Compound; Space group; Case; Method; Remark; Result
rock-salt YS; Fm-3m; neutral Y vacancy, 32-atom cell; PBE; -; density of states N(E) averaged over approximately EF ± 0.4 eV 0.426 states/eV per atom
LaNi2Ge2; I4/mmm, #139; neutral missing nickel atom (V_{Ni}), supercell of 25 atoms; LDA; doubtful: the average over energy may be far from the value at the Fermi level itself, and can even change the other way; density of states N(E) averaged over approximately EF ± 0.4 eV 0.731 states/eV per atom
D022 TaAl3; -; substitutional zinc impurity at the aluminum site (Zn_{Al}) (site 1 of 2), Zn doping level: 3.7%; PBE; -; density of states N(E) averaged over approximately EF ± 0.4 eV 0.194 states/eV per atom
ZrSnTe4; P-3m1, #164; substitutional indium impurity at the tin site (In_{Sn}), on 1 of 4 sublattice sites; r2SCAN+D3(BJ); -; density of states N(E) averaged over approximately EF ± 0.4 eV 0.330 states/eV per atom
HfTa2Nb3N6; Pm; neutral C interstitial, 24-atom cell; PBEsol; -; density of states N(E) averaged over approximately EF ± 0.4 eV 0.237 states/eV per atom
TiMoS4; P-6m2, #187; substitutional indium impurity at the molybdenum site (In_{Mo}), on 1 of 4 sublattice sites; PBE+D3(BJ); -; density of states N(E) averaged over approximately EF ± 0.4 eV 0.565 states/eV per atom
NbTa3O8; P4/mmm, #123; substitutional indium impurity at the niobium site (In_{Nb}), on 1 of 4 sublattice sites; PBE; -; density of states N(E) averaged over approximately EF ± 0.4 eV 0.369 states/eV per atom
VGeH; P-6m2, #187; -; PBE; -; density of states N(E) averaged over approximately EF ± 0.4 eV 0.459 states/eV per atom
Sn4As3; R-3m; neutral As vacancy (site 1 of 2), 28-atom cell; PBEsol; -; density of states N(E) averaged over approximately EF ± 0.4 eV 0.380 states/eV per atom
ZrTi3Si8; Amm2; Ga substituting for Si (next to 4 Si and 4 Ti), 1 in 24; PBEsol; -; density of states N(E) averaged over approximately EF ± 0.4 eV 0.274 states/eV per atom
ZrMoN2; P-6m2, #187; neutral oxygen at an interstitial site (O_{i}), supercell of 32 atoms; LDA; -; density of states N(E) averaged over approximately EF ± 0.4 eV 0.431 states/eV per atom
AlCu; R-3m, #166; neutral missing aluminum atom (V_{Al}), supercell of 32 atoms; PBEsol; -; density of states N(E) averaged over approximately EF ± 0.4 eV 0.358 states/eV per atom
PtPdSi2; Cc, #9; substitutional gallium impurity at the silicon site (Ga_{Si}) (site 2 of 4), Ga doping level: 6.25%; PBE; -; density of states N(E) averaged over approximately EF ± 0.4 eV 0.254 states/eV per atom
Ag4Cu3Al; Pmm2, #25; substitutional cadmium impurity at the silver site (Cd_{Ag}) (next to 10 Ag and 2 Cu), Cd doping level: 6.25%; PBEsol; -; density of states N(E) averaged over approximately EF ± 0.4 eV 0.305 states/eV per atom
C15 MgZn2; -; neutral missing zinc atom (V_{Zn}), supercell of 24 atoms; rSCAN; -; density of states N(E) averaged over approximately EF ± 0.4 eV 0.274 states/eV per atom
Pd4ZrSi; P-6, #174; -; r2SCAN+rVV10; -; density of states N(E) averaged over approximately EF ± 0.4 eV 0.381 states/eV per atom
alpha-MgPd3; I4/mmm, #139; substitutional cadmium impurity at the palladium site (Cd_{Pd}) (site 1 of 3), Cd doping level: 16.7%; LAK; -; density of states N(E) averaged over approximately EF ± 0.4 eV 0.273 states/eV per atom
RuCo2NiSi8; Cmmm, #65; -; PBEsol; -; density of states N(E) averaged over approximately EF ± 0.4 eV 0.334 states/eV per atom
W2NbS4Se2; Cm, #8; substitutional chlorine impurity at the sulfur site (Cl_{S}) (site 3 of 4), Cl doping level: 8.33%; LDA; -; density of states N(E) averaged over approximately EF ± 0.4 eV 0.228 states/eV per atom
Al2PBi; R-3m, #166; substitutional hafnium impurity at the aluminum site (Hf_{Al}), 5.56% Hf doping, -1.2% biaxial strain in the (0001) plane; PBE; -; density of states N(E) averaged over approximately EF ± 0.4 eV 0.409 states/eV per atom
Ti2Fe4SnC; P4/mmm, #123; -; PBE; -; density of states N(E) averaged over approximately EF ± 0.4 eV 0.506 states/eV per atom
TaNb2N3; P-6m2; W substituting for Ta, 1 in 4; PBEsol; -; density of states N(E) averaged over approximately EF ± 0.4 eV 0.097 states/eV per atom
CaCu5-type LaNi5; -; neutral missing nickel atom (V_{Ni}) (6-fold site), supercell of 36 atoms; r2SCAN; -; "density of states N(E) averaged over approximately EF ± 0.4 eV 0.855 states/eV per atom; spin polarisation near the Fermi level -53.67 %; total magnetization of the cell 10.25 Bohr magnetons; max. atomic spin moment ms 0.495 Bohr magnetons"
ReFeAs; P-62m, #189; -; r2SCAN; -; "density of states N(E) averaged over approximately EF ± 0.4 eV 0.655 states/eV per atom; spin polarisation near the Fermi level -6.57 %; max. atomic spin moment ms 1.299 Bohr magnetons"